Task: estimate the r2SCAN result for LiY2AlO [P4/mmm].
Answer: volumetric mass density 4.07 g/cc, energy relative to competing phases -8 meV atom⁻¹, cohesive energy 4.75 eV atom⁻¹ and total density of states (TDOS) at E_F 0.16 per eV per atom

Task: estimate the r2SCAN result for LaBi2O4Cl [P21/c, No. 14].
Answer: bulk modulus B_0 61 GPa